Computed values

Within PBEsol, C15 YFe2 (Fd-3m) is found to have a spin moment of Y of 0.26 μB and a spin moment of Fe of 1.71 μB. In the lab, it shows an ordered moment of 1.77 μB (MgCu2 type, for Fe).